Task: estimate the r2SCAN result for the Sm-Co-Sn compound Sm3Co6Sn5 (Immm, orthorhombic) (remark: metallic, and in good metals electrons carry most of the heat).
Answer: bulk over shear modulus 1.72, longitudinal sound speed 4.33 km/s, transverse sound speed 2.48 km/s, mean sound speed 2.76 km/s, Debye temperature 307 K and minimum lattice thermal conductivity 0.72 W/(m K)

Task: estimate the r2SCAN+rVV10 result for Na6SbP (P-6m2).
Answer: electron effective mass 0.14 m_e

Task: estimate the r2SCAN result for the La-Zr-Sn compound LaZrSn (P4/nmm, tetragonal).
Answer: resistivity times mean free path along worst axis 79.3 ×10⁻¹⁶ Ω m² and spin polarisation of current -4 %

Q: What does r2SCAN give for ScHfAu6 (C2/m)?
A: The volume is 18.0 Å³/atom.

Q: What does r2SCAN+rVV10 give for Gd6IrCl10 (gadolinium iridium chloride) (P-1, triclinic)?
A: The electron density of states mass is 8.0 m_e, the effective density of conduction states at 300 K is 5.7e+20 per cm³, the distance to the next conduction band of its spin is 0.39 eV, the hole mass is 3.2 m_e, the hole density of states mass is 3.5 m_e and the effective density of valence states at 300 K is 1.6e+20 per cm³.

Task: estimate the HSE06 result for ErWB4 (erbium tungsten boride) (Pbam, orthorhombic) (remark: 4f levels left out).
Answer: theoretical band gap 0.42 eV

Q: What does r2SCAN give for Sr4Pd2Ag3 (C2/m)?
A: The resistivity times mean free path along worst axis is 50.7 ×10⁻¹⁶ Ω m².

Q: What does r2SCAN give for Ni14RhGe (Amm2)?
A: The mean Bader basin volume (Ni) is 10.7 Å³, the mean Bader basin volume (Rh) is 14.1 Å³ and the mean Bader basin volume (Ge) is 12.0 Å³.